Calculated properties

r²SCAN+rVV10 run on bare Ge(001)-2×1 surface, reaction AsH3(g) → AsH2* + H* (dissociative adsorption; AsH2 goes to the Ge atom and H to the Sn atom) at neighbouring atoms of two dimers in one row (bare Ge and bare Sn), 2.56 nm² cell finished: d_As-Ge (new bond, final state) = 2.45 Å, d_H-Sn (new bond, final state) = 1.72 Å
r²SCAN+rVV10 run on otherwise hydrogen-terminated Si(001) 2x1 surface, reaction AsH2C(CH3)3(g) → AsHC(CH3)3* + H* (dissociative adsorption) at the two atoms of one dimer (bare Ge and bare Ge), 2.36 nm² cell finished: d_As-Ge (new bond, final state) = 2.44 Å, d_H-Ge (new bond, final state) = 1.54 Å